Simulation summary

Calculations on a surface O atom (bonded to 2 Al, and to Si of the adsorbate; accepting an H bond from O; 0.1 Å above the adsorbate-free surface's top heavy atom; one of 2 alike) beside the adsorbed product of the step O-H* + O-Si(OEt)3* → (O)2Si(OEt)2* + EtOH (earlier: Si(OEt)4 binds at O-H and loses OEt as EtOH) on hydroxylated α-Al2O3(0001), with 15.3 bridging OH per nm² (coverage 0.73 per nm²) with r2SCAN+rVV10 (remark: the product may have lower forms) yield a length of the shortest oxygen–aluminum bond of 1.82 Å, a d_max(O–Al) of 2.11 Å, an O(surface)-Si(adsorbate) bond distance of 1.60 Å and a H-to-acceptor distance in the hydrogen bond received from oxygen of 2.17 Å.